DFT results

| formula | symmetry | system | functional | remark | result |
|---|---|---|---|---|---|
| Na2PbHfSe4 | P2/m | - | HSE | - | formation energy -1.21 eV/atom |
| Fe₂MnPdNi₄ | P4/mmm | - | GGA-PBEsol | - | density 9.255 g/cm³; mean distance to the nearest neighbour 2.499 Å; lattice constant a 3.571 Å; lattice constant c 7.144 Å; mean distance from the Mn site to its 12 nearest neighbours 2.502 Å |
| Zn₂InSb₂ | Fmm2 | - | sX-LDA | - | theoretical band gap 0.00 eV |
| Pt2Zn4AlSi | P-6m2 | - | r²SCAN | - | density of states within about 0.2 eV of the Fermi level 0.140 states/eV per atom |
| Co3PdNi2 | P2/m | - | optB88-vdW+SOC | - | magnetic moment 1.12 μB/atom |
| YZr₂Co₂ | I4/mmm | - | MACE-MPA-0 (machine-learned potential) | - | elastic constant C44 28.35 GPa; Poisson's ratio (Hill average) 0.365; longitudinal speed of sound in a polycrystal 4.737 km/s; transverse speed of sound in a polycrystal 2.185 km/s; elastic Debye temperature 271.3 K |
| YSi2 | P6/mmm | +2.25% shear strain between [1-100] and [11-20] | LDA | doubtful: the k-mesh, or the interpolation on it, may be too coarse | energy relative to the unstrained cell -1.183 meV/atom; shear stress -0.588 GPa |
| B8P6SbAs | Amm2 | -3.6% uniaxial strain along [001] | GFN1-xTB (tight binding) | - | theoretical smallest direct gap 1.189 eV |
| TaNbAsN | Cm | - | PET-MAD-S 1.6 (machine-learned potential) | without LO-TO splitting | highest zone-center phonon 512 cm-1 |
| Sr₂SH₂ | I4/mmm | - | GGA-PBEsol | - | volume 18.3 Å³/atom |
| MnNi₅Fe₂ | I4/mmm | - | TM | - | density of states within about 0.2 eV of the Fermi level 0.612 states/eV per atom; spin polarisation near the Fermi level -31.67 %; largest spin moment on one atom 3.301 μB |
| C₃₀H₂₀OS | P1̄ | - | TM | doubtful | hole mass (harmonic mean over directions) 3.143 m_e |
| Ga5AlN6 | Pmm2 | - | PET-OMat-S (machine-learned potential) | - | bulk modulus 170 GPa |
| Ta₃W₁₃ | Amm2 | - | r²SCAN | - | formation energy -0.07 eV/atom |
| LiNiO₆I | P312 | - | PET-OMAD-S (machine-learned potential) | - | lowest optical phonon at the zone centre (negative if imaginary) 149.8 cm⁻¹ |
| Li₂AgTaSeS₃ | Cm | Cm ordering, 50% unlike pairs | GGA-PBEsol | - | density 4.024 g/cm³; mean distance to the nearest neighbour 2.329 Å; lattice constant a 11.66 Å; lattice constant b 8.109 Å; lattice constant c 9.819 Å; β of the conventional cell 121.8 ° |